First-principles data

Formula & System & Functional & Remark & Result \\
\hline
clean tungsten (110) surface & reaction HfCl4 → HfCl3* + Cl* at a full inhibitor layer of 1,2-ethanedithiol (bound by ethanedithiol → C2H5S2* + ½ H2; 3.4 per nm²), less one molecule per cell,, lateral cell area 1.48 nm², under 10 Pa of gas & transition-state theory on r²SCAN+rVV10 & not checked against measurements; an unconfirmed saddle; the product can fall back, so it assumes a further step that takes 1 s; with estimated vibrations & base-10 logarithm of the per-site net rate in s⁻¹ at 150 °C, assuming no competing reactions -4.4; base-10 logarithm of the per-site net rate in s⁻¹ at 250 °C, assuming no competing reactions -3.5; base-10 logarithm of the per-site net rate in s⁻¹ at 350 °C, assuming no competing reactions -2.8 \\
clean ruthenium (0001) surface & reaction Rh(acac)3 → C15H20O6Rh* + H* (by C-H scission; Rh(acac)3 = tris(acetylacetonato)rhodium) at a full inhibitor layer of (dimethylamino)trimethylsilane (bound by SiMe3(NMe2) → SiC5H14N* + ½ H2; 1.9 per nm²), less one molecule per cell,, lateral cell area 1.57 nm², under 10 Pa of gas & transition-state theory on optB88-vdW//r²SCAN+rVV10 & not checked against measurements; a higher saddle may lie on the way; an unconfirmed saddle; assumes that the H is carried off; with estimated vibrations & base-10 logarithm of the per-site net rate in s⁻¹ at 150 °C, assuming no competing reactions 4.1; base-10 logarithm of the per-site net rate in s⁻¹ at 250 °C, assuming no competing reactions 4.1; base-10 logarithm of the per-site net rate in s⁻¹ at 350 °C, assuming no competing reactions 4.0 \\
β-Si3N4(0001) with 6.0 Cl and 6.0 NH per nm² & reaction MoCl5 → MoCl4(Cl)* + Cl* (in which the surface's Si-Cl bond parts, with what it took from the surface in brackets), 1.50 nm² cell, gas at 10 Pa & transition-state theory on optB88-vdW//r²SCAN+rVV10 & r2SCAN+rVV10 missed its lab check on sticking probabilities & base-10 logarithm of the per-site net rate in s⁻¹ at 150 °C, assuming no competing reactions -16.2; base-10 logarithm of the per-site net rate in s⁻¹ at 250 °C, assuming no competing reactions -13.3; base-10 logarithm of the per-site net rate in s⁻¹ at 350 °C, assuming no competing reactions -11.3; base-10 logarithm of the per-site net rate in s⁻¹ at 450 °C, assuming no competing reactions -10.2 \\
clean cobalt (0001) surface & reaction HfCp2Cl2 → Hf(C5H5)2Cl* + Cl* (HfCp2Cl2 = dichlorobis(cyclopentadienyl)hafnium), lateral cell area 0.84 nm², under 10 Pa of gas & transition-state theory on r²SCAN+rVV10 & this method missed its lab check on sticking probabilities; a higher saddle may lie on the way; crowded by its periodic images; the adsorbed molecule has a nearly broken bond; the product can fall back, so it assumes a further step that takes 1 s & base-10 logarithm of the per-site net rate in s⁻¹ at 150 °C, assuming no competing reactions 2.7; base-10 logarithm of the per-site net rate in s⁻¹ at 250 °C, assuming no competing reactions 2.2; base-10 logarithm of the per-site net rate in s⁻¹ at 350 °C, assuming no competing reactions 1.7; base-10 logarithm of the per-site net rate in s⁻¹ at 450 °C, assuming no competing reactions 0.1 \\
disordered RuO$_2$ layer on Ru(0001), with 3.8 OH per nm² (a model of ruthenium's native oxide) & reaction Ru(EtCp)2 → C14H17Ru* + H* (by C-H scission; Ru(EtCp)2 = bis(ethylcyclopentadienyl)ruthenium) at a full inhibitor layer of acetic acid (bound by AcOH + OH* → C2H3O2* + H2O; 3.8 per nm²), less one molecule per cell,, lateral cell area 1.57 nm², under 10 Pa of gas & transition-state theory on r²SCAN+rVV10 & not checked against measurements; from a constrained structure, not a true saddle; one patch of a glass that a learned potential made; the product can fall back, so it assumes a further step that takes 1 s; the reference layer relaxed to a lower form; with estimated vibrations & base-10 logarithm of the per-site net rate in s⁻¹ at 150 °C, assuming no competing reactions -12.0; base-10 logarithm of the per-site net rate in s⁻¹ at 250 °C, assuming no competing reactions -12.5; base-10 logarithm of the per-site net rate in s⁻¹ at 350 °C, assuming no competing reactions -12.8 \\
bare TiN(100) slab & reaction Si2Cl6 → Si(SiCl3)Cl2* + Cl* at a full inhibitor layer of aniline (bound by aniline → C6H6N* + ½ H2; 4.5 per nm²), less one molecule per cell,, lateral cell area 1.78 nm², under 10 Pa of gas & transition-state theory on r²SCAN+rVV10 & not checked against measurements; from a constrained structure, not a true saddle; the product can fall back, so it assumes a further step that takes 1 s; the top may be a constrained point on the way into the layer; with estimated vibrations & base-10 logarithm of the per-site net rate in s⁻¹ at 250 °C, assuming no competing reactions -4.3; base-10 logarithm of the per-site net rate in s⁻¹ at 400 °C, assuming no competing reactions -4.3; base-10 logarithm of the per-site net rate in s⁻¹ at 550 °C, assuming no competing reactions -5.9 \\
amorphous HfO2 with 6.7 OH per nm² & reaction [C4H9S]* + ZrCl4 → Cl* + [C4H9S]ZrCl3 at a full inhibitor layer of butanethiol (bound by BuSH + OH* → C4H9S* + H2O; 3.3 per nm²), less one molecule per cell,, 1.19 nm² cell, gas at 10 Pa & transition-state theory on rev-vdW-DF2//r²SCAN+rVV10 & not checked against measurements; from a constrained structure, not a true saddle; one patch of a glass that a learned potential made; the separated products may be too high; with estimated vibrations & base-10 logarithm of the per-site net rate in s⁻¹ at 150 °C, assuming no competing reactions -1.7; base-10 logarithm of the per-site net rate in s⁻¹ at 250 °C, assuming no competing reactions 2.1; base-10 logarithm of the per-site net rate in s⁻¹ at 350 °C, assuming no competing reactions 2.9 \\
Si(100)-(2×1), with one H on each dimer atom, carrying the product of Ru(PhEt)(Et-chd) → Ru(PhEt)* + Et-chd & reaction RuH(PhEt)* + H2 → RuH(H2)* + PhEt, 1.18 nm² cell, gas at 10 Pa & transition-state theory on ωB97M-V//r²SCAN+rVV10 & not checked against measurements; a lower path may exist; the adsorbed product is no minimum; the precursor's own reaction is doubtful; the products lie above the transition state & base-10 logarithm of the per-site net rate in s⁻¹ at 150 °C, assuming no competing reactions -15.9; base-10 logarithm of the per-site net rate in s⁻¹ at 250 °C, assuming no competing reactions -11.3; base-10 logarithm of the per-site net rate in s⁻¹ at 350 °C, assuming no competing reactions -8.3; base-10 logarithm of the per-site net rate in s⁻¹ at 450 °C, assuming no competing reactions -6.3 \\
clean molybdenum (110) surface & reaction MoO2Cl2 → MoO2Cl* + Cl* at a full inhibitor layer of benzenethiol (bound by PhSH → C6H5S* + ½ H2; 2.0 per nm²), lateral cell area 1.54 nm², under 10 Pa of gas & transition-state theory on r²SCAN+rVV10 & not checked against measurements; the inhibitors move aside, over an unknown barrier; with estimated vibrations & base-10 logarithm of the per-site net rate in s⁻¹ at 250 °C, assuming no competing reactions 4.2; base-10 logarithm of the per-site net rate in s⁻¹ at 400 °C, assuming no competing reactions 4.2; base-10 logarithm of the per-site net rate in s⁻¹ at 550 °C, assuming no competing reactions 4.1 \\
OH-terminated amorphous Al$_2$O$_3$ (7.2 OH nm⁻²) & reaction [C2H5O]* + Mo(NtBu)2(NMe2)2 → NMe2* + [C2H5O]Mo(NtBu)2(NMe2) (Mo(NtBu)2(NMe2)2 = bis(tert-butylimido)bis(dimethylamido)molybdenum) at a full inhibitor layer of ethanol (bound by EtOH + OH* → C2H5O* + H2O; 5.4 per nm²), less one molecule per cell,, lateral cell area 1.11 nm², under 10 Pa of gas & transition-state theory on HSE06-D3(BJ)//r²SCAN+rVV10 & not checked against measurements; crowded by its periodic images; from a constrained structure, not a true saddle; in the adsorbed product the ligand only bridges to the surface; one patch of a glass that a learned potential made; the constraint may raise the top; the slab has a lower form; with estimated vibrations & base-10 logarithm of the per-site net rate in s⁻¹ at 150 °C, assuming no competing reactions -17.7; base-10 logarithm of the per-site net rate in s⁻¹ at 250 °C, assuming no competing reactions -15.4; base-10 logarithm of the per-site net rate in s⁻¹ at 350 °C, assuming no competing reactions -13.8 \\
bare Pt(111) & reaction Ru(tmm)(CO)3 → Ru(tmm)(CO)2* + CO* (Ru(tmm)(CO)3 = tricarbonyl(trimethylenemethane)ruthenium) at a full inhibitor layer of 3-hexyne (bound by hexyne → C6H9* + ½ H2; 3.0 per nm²), 1.67 nm² cell, gas at 10 Pa & transition-state theory on rev-vdW-DF2//r²SCAN+rVV10 & not checked against measurements; a higher saddle may lie on the way; a surface atom is drawn up, over an unknown barrier; an unconfirmed saddle; the inhibitors move aside, over an unknown barrier; the product can fall back, so it assumes a further step that takes 1 s; with estimated vibrations & base-10 logarithm of the per-site net rate in s⁻¹ at 150 °C, assuming no competing reactions -30.8; base-10 logarithm of the per-site net rate in s⁻¹ at 250 °C, assuming no competing reactions -27.4; base-10 logarithm of the per-site net rate in s⁻¹ at 350 °C, assuming no competing reactions -25.2 \\
amorphous SiO2 with 4.1 OH per nm² & reaction Co(CO)3(NO) → Co(CO)2(NO)* + CO at a full inhibitor layer of (dimethylamino)trimethylsilane (bound by SiMe3(NMe2) + H* → SiC3H9* + C2H7N; 2.8 per nm²), 1.45 nm² cell, gas at 10 Pa & transition-state theory on optB88-vdW//r²SCAN+rVV10 & not checked against measurements; one patch of a glass that a learned potential made; the slab has a lower form; with estimated vibrations & base-10 logarithm of the per-site net rate in s⁻¹ at 150 °C, assuming no competing reactions -10.6; base-10 logarithm of the per-site net rate in s⁻¹ at 250 °C, assuming no competing reactions -8.5; base-10 logarithm of the per-site net rate in s⁻¹ at 350 °C, assuming no competing reactions -7.0 \\
Si$_{0.5}$Ge$_{0.5}$(100)-2×1 surface with one hydrogen atom bonded to each end of every dimer & reaction Si-H* + SiCl4 → Si-Cl* + SiHCl3, lateral cell area 1.22 nm², under 10 Pa of gas & transition-state theory on HSE06-D3(BJ)//r²SCAN+rVV10 & r2SCAN+rVV10 missed its lab check on sticking probabilities; one random arrangement of the alloy; with estimated vibrations & base-10 logarithm of the per-site net rate in s⁻¹ at 150 °C, assuming no competing reactions -12.8; base-10 logarithm of the per-site net rate in s⁻¹ at 250 °C, assuming no competing reactions -10.3; base-10 logarithm of the per-site net rate in s⁻¹ at 350 °C, assuming no competing reactions -8.6; base-10 logarithm of the per-site net rate in s⁻¹ at 450 °C, assuming no competing reactions -7.3 \\
amorphous MoO3 with 4.1 OH per nm² (a model of molybdenum's native oxide), carrying the product of O-H* + Ru(acac)3 → O-Ru(acac)2* + Hacac & reaction Ru(acac)2* + H2 → RuH(acac)* + Hacac, lateral cell area 1.46 nm², under 10 Pa of gas & transition-state theory on rev-vdW-DF2//r²SCAN+rVV10 & not checked against measurements; one patch of a glass that a learned potential made; the precursor's own reaction is doubtful & base-10 logarithm of the per-site net rate in s⁻¹ at 150 °C, assuming no competing reactions -15.2; base-10 logarithm of the per-site net rate in s⁻¹ at 250 °C, assuming no competing reactions -12.0; base-10 logarithm of the per-site net rate in s⁻¹ at 350 °C, assuming no competing reactions -9.5; base-10 logarithm of the per-site net rate in s⁻¹ at 450 °C, assuming no competing reactions -7.8 \\
(0001) surface of wurtzite CoO bearing 5.7 bridging OH groups per square nanometre, representing cobalt native oxide & reaction O-H* + Ru(tmm)(CO)3 → O-Ru(CO)3(tmm·H)* (Ru(tmm)(CO)3 = tricarbonyl(trimethylenemethane)ruthenium) at a full inhibitor layer of (dimethylamino)trimethylsilane (bound by SiMe3(NMe2) + H* → SiC3H9* + C2H7N; 2.8 per nm²), less one molecule per cell,, lateral cell area 1.40 nm², under 10 Pa of gas & transition-state theory on optB88-vdW//r²SCAN+rVV10 & not checked against measurements; the product can fall back, so it assumes a further step that takes 1 s; this method nearly closes the oxide's gap; with estimated vibrations & base-10 logarithm of the per-site net rate in s⁻¹ at 150 °C, assuming no competing reactions -8.4; base-10 logarithm of the per-site net rate in s⁻¹ at 250 °C, assuming no competing reactions -8.5; base-10 logarithm of the per-site net rate in s⁻¹ at 350 °C, assuming no competing reactions -9.4 \\
clean copper (110) surface & reaction Ru(tmm)(CO)3 → Ru(tmm)(CO)2* + CO* (Ru(tmm)(CO)3 = tricarbonyl(trimethylenemethane)ruthenium) at a full inhibitor layer of aniline (bound by aniline → C6H6N* + ½ H2; 3.7 per nm²), less one molecule per cell,, lateral cell area 1.08 nm², under 10 Pa of gas & transition-state theory on optB88-vdW//r²SCAN+rVV10 & not checked against measurements; the inhibitors move aside, over an unknown barrier; the product can fall back, so it assumes a further step that takes 1 s; the top may be a constrained point on the way into the layer; with estimated vibrations & base-10 logarithm of the per-site net rate in s⁻¹ at 150 °C, assuming no competing reactions -9.9; base-10 logarithm of the per-site net rate in s⁻¹ at 250 °C, assuming no competing reactions -10.7; base-10 logarithm of the per-site net rate in s⁻¹ at 350 °C, assuming no competing reactions -11.1 \\